Simulation summary

With ωB97M-V//ωB97X-D3(BJ), we obtain for the gas-phase dissociative ionization e⁻ + Te(vinyl)Cl → TeCl + C2H3⁺ + 2 e⁻ (remark: not checked against measurements) a 0 K thermochemical threshold energy of 11.03 eV. Calculations on the gas-phase dissociative electron attachment e⁻ + Hf(OMe)4(NCMe) → Hf(OMe)3(NCMe) + OCH3⁻ (NCMe: acetonitrile) with PBE0-D3(BJ)//ωB97X-D3(BJ) (remark: not checked against measurements) yield a 0 K thermochemical threshold energy of 2.57 eV.